Calculated properties

AlInP<sub>2</sub> [P-4m2, No. 115], Zn-for-Al substitution
functional: HSE06
minimum Zn–P interatomic distance in charge state 0: 2.38 Å
magnitude of the Zn displacement from its lattice site for defect charge 0: 0.02 Å
minimum Zn–P interatomic distance in charge state -1: 2.40 Å
magnitude of the Zn displacement from its lattice site for defect charge -1: 0.01 Å